When In2Ni4Sb2TiZr3 in C2, #5 is calculated with r²SCAN+rVV10 (remark: doubtful: it includes the strain energy of another functional's geometry), the enthalpy of mixing ΔH_mix from the I-42d end members Ti2Ni2InSb and Zr2Ni2InSb is 11.91 meV per atom.